Calculated properties

- a regular Al-O bond near the interface of amorphous Al2O3 on amorphous InGaZn4O7, 1.3 Å into the amorphous Al2O3 from interface 2, total charge 0, reaction: among the atoms of Al-O + HF, a step that breaks Ga-O, In-O, Zn-F, Zn-O, O-Al, O-H, Al-O and Al-O and forms In-O, Zn-O, O-Al, O-H, O-Al, Al-O, Al-F and Al-F: HSE06 (remark: one path at one site in one model; a more direct path may be much lower; more than one step, with one saddle converged; not checked against measurements) ETS − E(site⁰) − E(HF, gas) 1.82 eV
- an O vacancy near the interface of monoclinic HfO2(001) on amorphous SiO2, 2.2 Å into the amorphous SiO2 from interface 1, total charge 0, reaction: among the atoms of Si-Si + HF, a step that breaks Hf-F, O-Si, Si-F, Si-O and Si-H and forms Si-H and Si-F: r2SCAN+rVV10 (remark: one path at one site in one model; a more direct path may be much lower; not checked against measurements) ETS − E(site⁰) − E(HF, gas) -1.63 eV
- regular Zn-O bond near the a-HfO2/a-In3GaZn2O8 interface, 0.9 Å into the amorphous HfO2 from interface 1, total charge 0, reaction: among the atoms of Zn-O + HF, a step that breaks O-H and Hf-O and forms Zn-O, O-Hf and O-H: HSE06 (remark: one path at one site in one model; a more direct path may be much lower; more than one step, with one saddle converged; not checked against measurements) ETS − E(site⁰) − E(HF, gas) 0.57 eV
- an O vacancy near the interface of HfO2/SiO2 on Si(001), 2.6 Å into the amorphous SiO2 from interface 1, the upper (001) face of Si against SiO2, total charge 0, reaction: among the atoms of Si-Si + HF, a step that breaks F-H and forms Hf-O, O-Hf, Si-H and Si-F: HSE06 (remark: one path at one site in one model; a more direct path may be much lower; not checked against measurements) ETS − E(site⁰) − E(HF, gas) 1.26 eV
- regular Hf-O bond near the a-HfO2/a-InGa3Zn2O8 interface, 1.6 Å into the amorphous HfO2 from interface 2, total charge 0, reaction: Hf-O + HF → Hf-F + H-O: r2SCAN+rVV10 (remark: one path at one site in one model; a doubtful saddle; no saddle lies above both ends; more than one step, with one saddle converged; not checked against measurements) ETS − E(site⁰) − E(HF, gas) 0.36 eV
- regular Si-O bond near the interface of orthorhombic Hf0.5Zr0.5O2(100) on amorphous SiO2, 0.6 Å into the amorphous SiO2 from interface 1, total charge 0, reaction: among the atoms of Si-O + HF, a step that breaks Hf-O, Hf-O, Si-O, Si-F and O-H and forms Hf-O, Hf-O, Si-F, Si-O and O-H: HSE06 (remark: one path at one site in one model; a more direct path may be much lower; may include a change elsewhere in the stack; more than one step, with one saddle converged; not checked against measurements) ETS − E(site⁰) − E(HF, gas) 1.24 eV
- regular Al-O bond near the a-Al2O3/a-InGaZnO4 interface, 0.3 Å into the amorphous InGaZnO4 from interface 1, total charge 0, reaction: among the atoms of Al-O + HF, a step that breaks In-O, In-O, In-O, In-O, In-O, O-Al and O-H and forms In-F, In-O, In-O, In-O, In-O, O-Al and O-H: r2SCAN+rVV10 (remark: one path at one site in one model; a more direct path may be much lower; may include a change elsewhere in the stack; not checked against measurements) ETS − E(site⁰) − E(HF, gas) 0.71 eV
- regular Al-O bond near the interface of Al2O3 on Ga-terminated GaAs(001), 1.2 Å into the amorphous Al2O3 from interface 1, the upper cation-terminated (001) face of GaAs against Al2O3, total charge 0, reaction: Al-O + HF → Al-F + H-O: RPBE (remark: one path at one site in one model; the bonds that change differ from those named; may include a change elsewhere in the stack; not checked against measurements) ETS − E(site⁰) − E(HF, gas) 1.38 eV, final-state energy on the reaction path, measured from the unreacted neutral site and isolated HF -0.03 eV
- O vacancy near the amorphous SiO2/amorphous InGaZnO4 interface, 5.9 Å into the amorphous SiO2 from interface 2, total charge 0, reaction: Si-Si + HF → Si-F + H-Si: HISS (remark: one path at one site in one model; not checked against measurements) ETS − E(site⁰) − E(HF, gas) 1.62 eV, final-state energy on the reaction path, measured from the unreacted neutral site and isolated HF -0.62 eV
- regular Si-N bond near the interface of nitrided SiO2 on Si(001), 1.5 Å into the amorphous SiO2 from interface 1, total charge 0, reaction: Si-N + HF → Si-F + H-N: HSE06 (remark: one path at one site in one model; may include a change elsewhere in the stack; more than one step, with one saddle converged; not checked against measurements) ETS − E(site⁰) − E(HF, gas) 1.09 eV
- regular Zn-O bond near the a-HfO2/a-InGaZn4O7 interface, 1.9 Å into the amorphous InGaZn4O7 from interface 2, total charge 0, reaction: among the atoms of Zn-O + HF, a step that breaks Zn-O, Zn-F, O-Hf, Hf-O and O-H and forms Zn-F, O-Hf, O-H and Hf-O: HISS (remark: one path at one site in one model; a more direct path may be much lower; may include a change elsewhere in the stack; not checked against measurements) ETS − E(site⁰) − E(HF, gas) 0.19 eV
- regular Si-N bond near the interface of nitrided SiO2 on 4H-SiC(11-20), 0.8 Å into the 4H-SiC from interface 1, total charge 0, reaction: among the atoms of Si-N + HF, a step that breaks F-H and forms Si-F and N-H: r²SCAN (remark: one path at one site in one model; a more direct path may be much lower; not checked against measurements) ETS − E(site⁰) − E(HF, gas) 1.49 eV